With LDA, we obtain for rock-salt NbC (space group Fm-3m) a theoretical density of 8.017 g cm⁻³, a mean distance to the closest neighbouring atom of 2.215 Å, an a of 4.430 Å and a mean bond length between the C site and its 6 nearest neighbours of 2.215 Å. In experiments on NbC (Fm-3m), the density is 7.8 g/cm³ (face-centred cubic) and a = 4.46 Å (fcc, pyrolytic deposit).
With GGA-PBEsol, we obtain for CO2 (space group P6322) a theoretical density of 2.796 g cm⁻³, a mean distance to the closest neighbouring atom of 1.378 Å, an a of 4.072 Å, a unit cell dimension c of 7.279 Å and a mean bond length between the C site and its 4 nearest neighbours of 1.385 Å. When CO2 (solid, Pa-3) is measured, the density is 1522 kg/m³ (213 K).
With GGA-PBE, we obtain for SnAuAg2 (space group Pm) a theoretical density of 11.34 g cm⁻³, a mean distance to the closest neighbouring atom of 2.962 Å, an a of 5.267 Å, a lattice constant b of 4.904 Å, a unit cell dimension c of 6.026 Å and a conventional unit cell angle β of 90.11 deg.
Calculations on Au2Sn (space group P63/mmc) with GGA-PBEsol yield a theoretical density of 14.36 g cm⁻³, a mean distance to the closest neighbouring atom of 2.825 Å, an a of 4.923 Å, a unit cell dimension c of 5.649 Å and a mean bond length between the Sn site and its 11 nearest neighbours of 3.020 Å.
With rev-vdW-DF2, we obtain for Ta2SnCGe2 (space group P3m1) a theoretical density of 9.249 g cm⁻³, a mean distance to the closest neighbouring atom of 2.366 Å, an a of 3.143 Å, a unit cell dimension c of 13.39 Å and an average first-shell bond length around the Ta site of 2.427 Å.
With GGA-PBE, we obtain for Pb3C2Ge (space group C2221) a theoretical density of 8.588 g cm⁻³, a mean distance to the closest neighbouring atom of 2.410 Å, an a of 5.771 Å, a lattice constant b of 16.84 Å, a unit cell dimension c of 5.716 Å and an average first-shell bond length around the Pb site of 2.375 Å.
Calculations on In2ZnAg2S5 (space group P3m1) ((0001)-plane biaxial strain: +4.5%) with PBE+D3(BJ) yield a theoretical density of 4.468 g cm⁻³, a mean distance to the closest neighbouring atom of 2.457 Å, a d_min(Ag–first shell) of 2.435 Å, a maximum first-shell Ag–neighbour separation r_max of 2.708 Å and an εzz (z normal to the (0001) plane) of -6.110 %.
With LDA, we obtain for Sn2LaKO6 (space group P4/mmm) a theoretical density of 6.507 g cm⁻³, a mean distance to the closest neighbouring atom of 2.166 Å, an a of 4.011 Å, a unit cell dimension c of 8.111 Å and a mean bond length between the Sn site and its 6 nearest neighbours of 2.029 Å.
Calculations on SnAl2SrO6 (space group I-42m) with r²SCAN yield a theoretical density of 5.730 g cm⁻³, a mean distance to the closest neighbouring atom of 1.981 Å, an a of 5.282 Å, a unit cell dimension c of 7.401 Å and a mean bond length between the Sn site and its 4 nearest neighbours of 2.099 Å.
Calculations on AlYBN3 (space group P3m1) with r²SCAN yield a theoretical density of 4.149 g cm⁻³, a mean distance to the closest neighbouring atom of 1.787 Å, an a of 3.147 Å, a unit cell dimension c of 7.873 Å and a mean bond length between the Y site and its 4 nearest neighbours of 2.161 Å.
Calculations on IrPt (space group Pm-3m) with r²SCAN yield a theoretical density of 21.26 g cm⁻³, a mean distance to the closest neighbouring atom of 2.698 Å, an a of 3.116 Å and a smallest separation between any platinum atom and another atom of 2.698 Å.
With GGA-PBE, we obtain for ZnMg2 (space group I4/mmm) a theoretical density of 3.212 g cm⁻³, a mean distance to the closest neighbouring atom of 2.853 Å, an a of 3.232 Å, a unit cell dimension c of 11.28 Å and a mean bond length between the Mg site and its 12 nearest neighbours of 3.092 Å.